{"compound": "Mg6ZnAl", "space_group": "Cmmm", "system": "Cmmm order", "method": "MACE-MPA-0 (machine-learned potential)", "volume [Å³ per atom]": 21}
{"compound": "CrPd2Ag", "space_group": "P4/mmm", "method": "PET-OMat-S (machine-learned potential)", "energy of formation [eV per atom]": 0.0}
{"compound": "CH8AsN3O4", "space_group": "P2_1/c", "system": "P = 4 GPa", "method": "MGGAC", "calculated band gap [eV]": 5.1}
{"compound": "Bi2O2ClBr", "system": "free-standing 2D crystal, in-plane strain: -1%, biaxial", "method": "r²SCAN", "mean distance to the nearest neighbour [Å]": 2.581, "height between the outermost atoms [Å]": 5.587, "shortest distance from Bi to its first shell of neighbours [Å]": 2.311, "longest distance from Bi to its first shell of neighbours [Å]": 2.312}
{"compound": "FeLiCsS2", "space_group": "Cmme", "system": "parallel spin alignment", "method": "GGA-PBEsol", "largest spin moment on one atom [μB]": 3.200}
{"compound": "NiPdGe2", "space_group": "P4mm", "method": "SevenNet-l3i5 (machine-learned potential)", "volume [Å³ per atom]": 15}
{"compound": "AlInAsSb", "space_group": "P4/mmm", "method": "HSE", "energy of formation [eV per atom]": 0.0}
{"compound": "W4Ir2PtAg", "space_group": "Pmm2", "system": "+1% biaxial strain in the (001) plane", "method": "r²SCAN", "lattice constant a [Å]": 2.791, "lattice constant b [Å]": 4.533, "lattice constant c [Å]": 9.780, "density [g/cm³]": 19.09, "mean distance to the nearest neighbour [Å]": 2.773, "shortest distance from Ir to its first shell of neighbours [Å]": 2.753}
{"compound": "VMgO3", "space_group": "Cmcm", "system": "-1% biaxial strain parallel to (010)", "method": "PBEsol+DMFT", "largest lasting moment of a d shell in the paramagnet [μB]": 1.012, "largest instantaneous moment of a d shell [μB]": 1.585}
{"compound": "Sc3As2Se", "space_group": "P-3m1", "system": "+1.5% uniaxial strain along [11-20]", "method": "PET-OMat-S (machine-learned potential)", "energy relative to the unstrained cell [meV/atom]": 1.575, "uniaxial stress, positive in tension [GPa]": 1.649}
{"compound": "TaHf6", "space_group": "I4/mmm", "method": "HSE", "volume [Å³ per atom]": 22}
{"compound": "Zn4NiCuGa2", "space_group": "P4/mmm", "method": "DFT-LDA", "density of states within about 0.2 eV of the Fermi level [states/eV per atom]": 0.322}
{"compound": "CeIrCoSi2", "space_group": "F222", "method": "N12", "remark": "doubtful: it includes the strain energy of another functional's geometry", "energy of formation [eV per atom]": -1.1}
{"compound": "PbSnBe2P4", "space_group": "I-4", "method": "GGA-PBEsol", "remark": "doubtful: the gap is so narrow that the bands may be crossed or inverted", "calculated band gap [eV]": 0.1}
{"compound": "BS", "space_group": "Fmm2", "method": "rev-vdW-DF2", "reflectance at 589 nm [%]": 21.38, "refractive index at 589 nm": 2.720, "extinction coefficient at 589 nm": 0.000, "refractive index at 193 nm": 3.906, "extinction coefficient at 193 nm": 2.997}
{"compound": "GaW3C2", "space_group": "P6_3/mmc", "method": "HISS", "calculated band gap [eV]": 0.0}